Calculated properties

clean SrO-terminated (001) surface of tetragonal SrTiO3, etch step CH3Cl(g) → CH3 (on 1 O and 1 Sr) + Cl (on 2 Sr) (CH3Cl breaking its C-Cl bond), in-plane supercell area: 1.21 nm2
functional: transition-state theory on r2SCAN+rVV10
remark: not checked against measurements
log10 of the reaction rate per free site (s⁻¹) from the gas at 1 Torr and 25 °C: -8.8
log10 of the reaction rate per free site (s⁻¹) from the gas at 1 Torr and 250 °C: -4.1
log10 of the reaction rate per free site (s⁻¹) from the gas at 1 Torr and 600 °C: -1.4
log10 of the kinetic constant in s⁻¹ for the adsorbed molecule passing over the barrier at 25 °C: -5.6
log10 of the kinetic constant in s⁻¹ for the adsorbed molecule passing over the barrier at 250 °C: 2.0
log10 of the kinetic constant in s⁻¹ for the adsorbed molecule passing over the barrier at 600 °C: 6.1

Al2O3(0001) (α phase, clean surface), Al atom (in C2H5Al; bonded to C, and to 3 O of the surface) of reacted AlEt3 (split into C2H5Al (on O) and 2 × C2H5 (on Al)), adsorbed at an areal density of 0.73/nm²
functional: HSE06 ΔSCF on r2SCAN+rVV10 geometries
remark: not checked against measurements; other products may be lower
Al 2p3/2 core-level shift relative to Al bonded to 3 C in gas-phase AlEt3: -0.20 eV